DFT results

Nb4VGe in Amm2, no. 38; PET-MAD-S 1.6 (machine-learned potential) (remark: doubtful: the cell is unstable against strain in DFT); isotropic shear modulus μ (Hill approximation): 28.52 GPa; Hill Young's modulus E_H: 80.49 GPa; Poisson's ratio (Hill): 0.411; aggregate compressional wave velocity V_P: 4.810 km s⁻¹; transverse elastic wave velocity in the polycrystal: 1.867 km s⁻¹; Debye temperature from elastic constants: 246.3 K
Y4Ru3Pd in P4/mmm, no. 123; PET-OMat-S (machine-learned potential); isotropic shear modulus μ (Hill approximation): 39.31 GPa; Hill Young's modulus E_H: 104.8 GPa; C11: 155.2 GPa; C12: 87.90 GPa; C13: 71.59 GPa; C33: 169.4 GPa